Simulation summary

formula; space group; method; intralayer electron effective mass [mₑ]; density of states effective mass for electrons [mₑ]; N_C (300 K) [cm^-3]; CB1–CB2 separation [eV]; hole effective mass [mₑ]; in-plane hole effective mass [mₑ]
TiS2Cl2; C2/m; r2SCAN+rVV10; 5.2; 7.1; 4.8e+20; 0.76; 2.8; 4.4
F₁₀HPPb₂; P1̄, No. 2; r2SCAN+rVV10; 1.1; 1.9; 6.6e+19; 0.33; 3.7; 2.9